DFT results

Q: What does PET-OMat-S (machine-learned potential) give for La2Zr2O7 [Fd-3m] (+2.4% biaxial strain in the (111) plane)?
A: The energy relative to the unstrained cell is 14.42 meV/atom and the mean in-plane stress, positive in tension is 6.346 GPa.

Q: What does PET-OMat-S (machine-learned potential) give for orthorhombic CoMnSi (+3% biaxial strain in (001), no Poisson relaxation)?
A: The energy relative to the unstrained cell is 22.32 meV/atom and the mean in-plane stress, positive in tension is 9.487 GPa.

Task: estimate the v2-sregTM result for ZrHf<sub>2</sub>O [Cc] (biaxially strained by +1% in the (001) plane).
Answer: density of states within about 0.2 eV of the Fermi level 0.341 states/eV per atom

Task: estimate the r2SCAN result for Ca4Bi2O [I4/mmm].
Answer: volume 27 Å³ per atom

Task: estimate the r2SCAN result for SnZrPb<sub>2</sub>O<sub>6</sub> [P4/mmm].
Answer: onset of strong absorption (10 per μm) 3.925 eV, reflectance at 589 nm 18.79 %, refractive index at 589 nm 2.530, extinction coefficient at 589 nm 0.000, refractive index at 193 nm 2.370 and extinction coefficient at 193 nm 1.968

Task: estimate the PBEsol result for MoTiN [I4<sub>1</sub>md].
Answer: density of states within about 0.2 eV of the Fermi level 0.830 states/eV per atom

Q: What does LMBJ give for Zn4SSe3 [Amm2] (-1.5% uniaxial strain along [010])?
A: The mean electron effective mass is 0.22 electron masses.

Task: estimate the PET-MAD-S 1.6 (machine-learned potential) result for La4TaAs2Te [P2/m].
Answer: volume 30 Å³ per atom

Task: estimate the PBEsol result for V<sub>2</sub>NiS<sub>4</sub> [C2/m].
Answer: density 4.880 g/cm³, mean distance to the nearest neighbour 2.296 Å, lattice constant a 11.94 Å, lattice constant b 3.176 Å, lattice constant c 5.757 Å and β of the conventional cell 115.8 °

Q: What does r2SCANh give for CdLaPO [R-3m]?
A: The calculated band gap is 2.2 eV.

Q: What does r2SCAN+D3(BJ)-ATM give for C12H8AgN5O3 [C2]?
A: The formation energy is 0.0 eV per atom.

Q: What does PBEsol+DMFT give for AlAg<sub>2</sub>Ti [Fm-3m] (in the unit cell of TiCu<sub>2</sub>Al)?
A: The largest lasting moment of a d shell in the paramagnet is 0.208 μB, the largest instantaneous moment of a d shell is 1.689 μB and the mass enhancement of the quasiparticles is 1.198.